First-principles data

Q: What does r²SCAN give for Pt5Tl [#65]?
A: The enthalpy of formation is -0.02 eV atom⁻¹.

Task: estimate the r2SCAN+D3(BJ) result for 4Hb-TaS2.
Answer: lowest zone-center optical phonon frequency (negative if imaginary) 19.43 cm^-1

Q: What does GFN1-xTB (tight binding) give for Al3PAs2 [#44]?
A: The lowest zone-center optical phonon frequency (negative if imaginary) is 67.68 cm^-1.

Q: What does HSE06 give for Ag4Al [Immm]?
A: The enthalpy of formation is -0.03 eV atom⁻¹.